- InS, sheet, +1.5% biaxial strain in its plane: PBE electron affinity χ 4.81 eV
- Sb3GaSe4Te2, free-standing 2D crystal, +1% in-plane biaxial strain: PW91 (remark: doubtful) electron affinity χ 4.69 eV
- ordered W0.5Mo0.5O3, free-standing 2D crystal, uniaxially strained by -2.4% along a shortest lattice vector: PBE (remark: doubtful) electron affinity χ 6.75 eV
- indium monoselenide, free-standing 2D crystal: PBE+SOC electron affinity χ 4.23 eV
- CdMnCl4 (cadmium manganese chloride), free-standing 2D crystal, +1.2% in-plane biaxial strain: PW91 electron affinity χ 4.50 eV
- W2Mo2S5Se3, free-standing 2D crystal, uniaxial strain of +2.4% in the sheet plane, transverse to the shortest primitive vector: PBEsol (remark: doubtful) electron affinity χ 3.73 eV
- MoSeTe, free-standing 2D crystal, -2.4% in-plane biaxial strain: HSE06@PBE (remark: doubtful) electron affinity χ 3.79 eV
- In3GaTe4, sheet: MS2 (remark: doubtful) electron affinity χ 3.92 eV
- GeS, sheet, +0.8% uniaxial strain in its plane, at right angles to a shortest lattice vector: PBEsol electron affinity χ 3.36 eV
- Ge4P2BrCl, sheet, +3% uniaxial strain in its plane, at right angles to a shortest lattice vector: LDA (remark: doubtful) electron affinity χ 4.49 eV
- WSeTe, free-standing 2D crystal, +1% in-plane biaxial strain: HSE06@PBE (remark: doubtful) electron affinity χ 3.06 eV
- nickel bromide, free-standing 2D crystal, using the NiCl2 cell parameters: PW91+U electron affinity χ 4.28 eV
- Sb2OS2, sheet, +1.2% uniaxial strain in its plane, at right angles to a shortest lattice vector: PBEsol electron affinity χ 3.49 eV
- ZrTiS2Se2, free-standing 2D crystal, ε_yy = +2%, other strain components zero, y in-plane and ⊥ shortest lattice vector: PBE electron affinity χ 5.52 eV
- HfSn3Se6S2, free-standing 2D crystal: r2SCAN electron affinity χ 5.78 eV
- MnNi2Cl6 (manganese nickel chloride), free-standing 2D crystal: PBEsol+U electron affinity χ 4.36 eV
- molybdenum sulfide selenide, free-standing 2D crystal: HSE06 (remark: doubtful) electron affinity χ 3.86 eV
- ScSnSbS4, free-standing 2D crystal: PBEsol (remark: doubtful) electron affinity χ 4.31 eV
- SnPtS4, sheet: PBEsol electron affinity χ 4.84 eV
- Bi2In2As3Br3, free-standing 2D crystal: r2SCAN+rVV10 (remark: doubtful) electron affinity χ 4.94 eV
- ordered Sn0.5Ge0.5Se, free-standing 2D crystal, ε_yy = +3.2%, other strain components zero, y in-plane and ⊥ shortest lattice vector: PBE (remark: doubtful) electron affinity χ 3.34 eV
- Al3Se2S, free-standing 2D crystal: HSE06@PBE electron affinity χ 3.67 eV
- germanium selenide, free-standing 2D crystal, uniaxially strained by +0.75% along a shortest lattice vector: LDA electron affinity χ 3.58 eV
- gallium telluride, free-standing 2D crystal, uniaxially strained by -0.75% along a shortest lattice vector: PBEsol electron affinity χ 3.83 eV